DFT (r2SCAN) run on Ag8Al3 (C2/m), neutral aluminum-on-silver antisite defect (AlAg) (site 3 of 4), periodic cell with 33 atoms finished: density of states within about 0.4 eV of the Fermi level = 0.250 states/eV per atom
hybrid DFT (HSE06) run on Sr3NbTi2O9 (P-3m1), substitutional sulfur on the oxygen site (SO) (next to 2 Ti), site fraction 1/27 finished: density of states within about 0.4 eV of the Fermi level = 0.170 states/eV per atom
hybrid DFT (HSE06) run on ditantalum nitride (P-31m) finished: density of states within about 0.4 eV of the Fermi level = 0.273 states/eV per atom
TM run on Y2IrRh3Ge4 (C222), substitutional bismuth on the germanium site (BiGe) (next to 1 Ge and 4 Rh), site fraction 1/12 finished: density of states within about 0.4 eV of the Fermi level = 0.471 states/eV per atom
HSE06+D3(BJ) run on Ta2Mo2S5Se3 (P3m1), neutral Se vacancy (site 2 of 3), 48-atom cell (remark: doubtful: the cells may differ in a second way, such as a distortion that only some of them made, so their differences needn't come from the stated change) finished: density of states within about 0.4 eV of the Fermi level = 0.306 states/eV per atom
mBEEF run on triiron aluminide (Fm-3m), substitutional silver on the aluminum site (AgAl), with 12.5% silver finished: density of states within about 0.4 eV of the Fermi level = 0.786 states/eV per atom, spin polarisation near the Fermi level = -55.70 %, net spin moment of the cell = 59.83 μB, largest spin moment on one atom = 2.626 μB
HISS run on BaAu2AgGa (I-4m2) finished: density of states within about 0.4 eV of the Fermi level = 0.353 states/eV per atom
hybrid DFT (HSE06) run on CaFeB (P4/nmm), neutral calcium vacancy defect (VCa), periodic cell with 24 atoms finished: density of states within about 0.4 eV of the Fermi level = 0.287 states/eV per atom, spin polarisation near the Fermi level = -4.03 %, net spin moment of the cell = 10.73 μB, largest spin moment on one atom = 1.848 μB